Crystal & Case & Method & Remark & Log10 of the reaction probability per collision from the gas (300 °C, if the layer doesn't block it) \\
\hline
surface reaction CH$_{3}$CH$_{2}$I_ads → CH$_{2}$CH$_{2}$I_ads + H_ads on Mo(110) with 2.7 × 10¹⁴ cm⁻² of preadsorbed CH$_{2}$CHCH$_{2}$ & 1.12 nm² surface supercell & harmonic transition-state theory on rev-vdW-DF2 & this method missed its lab check on clean surfaces' barriers; the barrier may be too high, as the path starts above the reactants' lowest state; any barrier to entering the layer is left out; the saddle is mainly another motion than the bond's breaking; further bonds break past the saddle & 0.0 \\
N$_{2}$H$_{4}$* decomposition to 2 NH$_{2}$* on the acetylacetonate-covered Ru(0001) surface (2.5 ligands/nm²) & 1.59 nm² cell, acac: acetylacetonate & harmonic transition-state theory on r2SCAN+rVV10//rev-vdW-DF2 & the same calculation in rev-vdW-DF2 missed its lab check on clean surfaces' barriers; any barrier to entering the layer is left out & 0.0 \\